compound  symmetry  case  method  remark  slope of the formation energy with tensile biaxial strain in the (001) plane (charge +1, Fermi level at the valence band top) [meV/%]  slope of the formation energy with tensile strain under uniaxial stress along [100] (charge +1, Fermi level at the valence band top, minimum over orientations) [meV/%]  slope of the formation energy with tensile strain under uniaxial stress along [100] (charge +1, Fermi level at the valence band top, maximum over orientations) [meV/%]
α-quartz SiO2  P3221  interstitial Si, in its lowest form at each charge  HSE06  a doubtful state; the supercell may bias an open shell's anisotropy; depends on the cell's size; not checked against measurements  -129  -95  -1